Calculated properties

Within LAK ΔSCF on r2SCAN geometries, an In atom (with a share of the trapped electrons; neighbours O at 2.08, 2.26, 2.27 and 2.49 Å; nearest metal Ga at 2.61 Å; 1.78 Å from the defect) at an O vacancy (charge 0; the missing O was bonded to 1 In, 1 Ga and 1 Zn; nearest metals Ga at 1.5 Å, Zn at 1.8 Å, In at 1.8 Å, In at 3.4 Å and Zn at 3.4 Å) in a-InGaZnO$_{4}$ cooled at a rate of 3 × 10¹² K/s (remark: not checked against measurements; a learned potential made the glass) is found to have an In 3d binding energy relative to the average for indium in the defect-free film of -0.16 eV.